Calculated properties

With HSE06, we obtain for the beryllium–lithium complex (Be_{Ga}–Li_{Ga}) in β-Ga₂O₃ (charge 0, spin 1/2, on the Ga site with 4 O at a mean 1.84 Å and the Ga site with 4 O at a mean 1.84 Å, about C1 symmetry, nucleus: Ga with 4 O at 1.82 to 1.87 Å, 1.87 Å from the atom with the most spin) a CQ(⁶⁹Ga) of -20.9 MHz, a ηQ of 0.59, a local spin population from Voronoi analysis of -0.004 electrons, a s-orbital spin population in the atom's PAW sphere of -0.004 electrons, a local p-channel spin population (PAW-sphere projection) of -0.007 electrons and an integrated d spin density inside the atomic PAW sphere of 0.005 electrons.
Calculations on Li on Ga's site next to Mn on Ga's site in wurtzite GaN (P63mc) (charge -2, spin 2, about Cs symmetry, nucleus: Ga with 4 N at 1.89 to 1.96 Å, 3.15 Å from the atom with the most spin, mean of 2 alike) with PBEsol on HSE06 geometries yield a CQ(⁶⁹Ga) of -14.4 MHz and a local spin population from Voronoi analysis of 0.021 electrons.